Computed values

regular Si-Si bond + N, near the SiO2/Si0.75Ge0.25(001) interface (Si0.75Ge0.25 strained to Si), located in Si0.75Ge0.25, interface 1 at a distance of 1.6 Å by DFT-r2SCAN (remark: one site in one model; one charge is only metastable; the defect moves or rebonds away from this site; its rebonding leaves an atom further out short of a bond; the same calculation in HSE06 missed its lab check) => +1/0 CTL relative to the Si0.75Ge0.25 VBM 0.63 eV
amorphous InGaZnO4 (cooled at 3 K/ps), O atom (bonded to 1 In, 1 Ga and 1 Zn; 3.91 Å from the defect) at an O vacancy holding one H (charge -1; as H on metal; the missing O was bonded to 2 Ga and 2 Zn; nearest metals Ga at 1.6 Å, Zn at 1.7 Å, Zn at 2.0 Å, Ga at 2.5 Å and Zn at 3.4 Å) by LAK on r2SCAN geometries (remark: such values missed their lab check; a learned potential made the glass; it may ionize in a larger cell; metals trap two of the electrons, and in HSE06 such forms are almost never as stable as charge +1) => ¹⁷O C_Q 4.61 MHz
SiO2/GaN structure with polar interfaces, added F atom (bonded to 1 Ga at 1.76 Å; 0.9 Å into the amorphous SiO2 from the interface at the Ga face (0001) of GaN) at a Ga dangling bond (backed by three N) with added F (charge 0; at the interface at the Ga face (0001) of GaN) in a stack by DFT-HSE06 (remark: one small model of the interface) => ground-state intrinsic atomic orbital (IAO) charge on the fluorine atom -0.53 e
amorphous GaZnO_x (Ga/Zn = 2/1), Ga atom (bonded to 5 O; to 4 O without the defect; 3.68 Å from the defect) at an O vacancy (charge +2; the missing O was bonded to 2 Ga and 1 Zn; nearest metals Ga at 1.9 Å, Ga at 2.1 Å, Zn at 2.5 Å, Ga at 3.4 Å and Ga at 3.5 Å) by HSE06 on r2SCAN geometries (remark: such values missed their lab check; a learned potential made the glass; the sign means little, as η is near 1) => ⁷¹Ga quadrupole coupling C_Q (eQV_zz/h) 17.6 MHz
hydroxylated wurtzite ZnO(0001), with 5.6 bridging OH per nm², surface Zn atom (bonded to H and 3 O; 1.4 Å below the adsorbate-free surface's top heavy atom) beside reacted B2H6 (rearranged), coverage 0.92 per nm² by PBEsol ΔSCF on r2SCAN+rVV10 geometries (remark: its lab check passed, but had no case like this; the slab has an unscreened polarization field; the slab's own field lowers the top's lines by roughly 0.2 eV against the substrate's; other products may be lower) => Zn 2p3/2 BE shift from the substrate signal 0.37 eV
La2O3(0001) (hexagonal, hydroxylated, 10.0 OH/nm²), I atom (bonded to 2 La of the surface; accepting 2 H bonds from O) of reacted SiH2I2 (split into H2ISi (on O) and I (on La)), surface coverage 0.83 nm⁻² by r2SCAN ΔSCF on r2SCAN+rVV10 geometries (remark: not checked against measurements; one of several forms of this termination; the surface is metastable, as it has a lower form; other products may be lower; a little less sure, as it converged slowly) => I 3d5/2 binding energy minus that of I bonded to Si in gaseous SiH2I2 -4.12 eV, screening contribution to the I 3d5/2 binding energy shift with respect to I bound to Si in gaseous SiH2I2 -1.28 eV
Si3N4-covered Si(111), Si atom (bonded to 3 N at 1.76 to 1.87 Å and 1 Si at 2.50 Å; 2.1 Å from the defect's centre; 1.1 Å into the amorphous Si3N4 from the interface) at an N vacancy (charge -1; 1.2 Å into the amorphous Si3N4 from the interface) in a stack by DFT-HSE06 (remark: one small model of the interface) => ground-state intrinsic atomic orbital (IAO) charge on the silicon atom 0.86 e
adsorbed Al(CH3)2 on dmap-precovered (2.4 nm⁻²) Al/Ni-terminated NiAl(110), 1.64 nm² cell, dmap: 1-dimethylamino-2-propoxide by rev-vdW-DF2 (remark: this method missed its lab check on clean surfaces; the layer rearranges into a higher form than its reference, and a lower one may exist; the layer has a lower arrangement that the search missed; the clean surface's cell may differ in width) => change in adsorbate binding energy from the clean surface (positive = weakened, negative = strengthened) 0.18 eV
one Ti adatom at the A step of Re(0001), the step with a square microfacet by RPBE (remark: the same calculation in r2SCAN+rVV10 missed its lab check on barriers) => energy barrier for adatom hops across the upper terrace 0.120 eV, activation energy for adatom hopping along the foot of the step 0.336 eV, step-down diffusion barrier via the hopping mechanism, relative to the upper-edge site 0.624 eV, Ehrlich–Schwöbel barrier via hopping (saddle-point energy at the step minus that on the terrace) 0.688 eV, activation energy for step descent via the exchange mechanism, starting at the upper edge 0.802 eV, ES barrier for descent by exchange, E_saddle(step) − E_saddle(terrace) 0.866 eV
LiNbO3-type lithium metatantalate, Re_Ta center, dopant-favourable growth limit, (Δμ_Re, Δμ_Ta) = (-0.39, -5.47) eV with respect to the elements by r2SCAN with HSE06 band edges (remark: not checked against measurements) => E_f(q = +2, E_F = E_VBM) -5.54 eV, E_f(q = +1, E_F = E_VBM) -2.62 eV, E_f(q = 0, E_F = E_VBM) 0.54 eV, E_f(q = -1, E_F = E_VBM) 3.91 eV, E_f(q = -2, E_F = E_VBM) 8.89 eV, E_f(q = -4, E_F = E_VBM) 19.25 eV
a single Ru adatom on one layer of pseudomorphic Ru on Pt(111) by r2SCAN+rVV10 (remark: this method missed its lab check on metal adatoms; the slab's magnetism may be an artefact; the added element's arrangement is assumed) => adsorption energy referenced to the isolated gas-phase atom (negative if bound) -6.284 eV
MoN(PF3)3* → Mo(PF3)3* + N* on the Mo/N-terminated β-Mo2N(001) surface by optB88-vdW//rev-vdW-DF2 (remark: the same calculation in rev-vdW-DF2 missed its lab check; the program warned about an electronic state) => barrier height from the adsorbed reactant to the transition state 0.14 eV
amorphous InZnO_x (In/Zn = 1/1), O atom (bonded to 4 In; to 3 In without the defect; 3.20 Å from the defect) at an O vacancy (charge +2; the missing O was bonded to 3 In and 1 Zn; nearest metals Zn at 1.8 Å, In at 2.5 Å, In at 2.7 Å, In at 2.7 Å and Zn at 3.0 Å) by DFT-r2SCAN (remark: such values missed their lab check; a learned potential made the glass; includes a lasting rearrangement of the glass) => ¹⁷O C_Q 1.64 MHz, electric field gradient asymmetry parameter 0.73
bond scission in SiCl4* giving SiCl3* + Cl* on Si-terminated tetragonal WSi2(112) after adsorption of an additional 14.5 Si atoms nm⁻², A = 1.24 nm² by optB88-vdW//rev-vdW-DF2 (remark: the same calculation in rev-vdW-DF2 missed its lab check on clean surfaces' barriers; the search may have missed a lower arrangement of the layer; the saddle is mainly another motion than the bond's breaking) => transition-state energy referenced to the vapour-phase reactant -0.09 eV
clean germanium (001) surface with a 2×1 reconstruction, reaction AsH3(g) → AsH2* + H* (dissociative adsorption; AsH2 goes to the Ge atom and H to the P atom) at the two atoms of one dimer (bare Ge and bare P), surface supercell of 2.56 nm² by HSE06-D3(BJ)//r2SCAN+rVV10 (remark: not checked against measurements; its electronic state is in doubt) => energy of the product relative to the separated reactants -1.66 eV
aqueous oxidation of the Si-Si bond of SiF3-SiH2CH3 (a cluster model of carbon-doped silicon) by H2O2, 3 additional explicit water molecules, 1 M etchant, stepwise oxidation by r2SCAN-D4/SMD//B3LYP-D4 (remark: this method missed its lab check; the change with temperature is unreliable) => decadic logarithm of the Eyring–Polanyi rate per bond in s⁻¹ at 80 °C with etchant at 1 mol dm⁻³ 7.7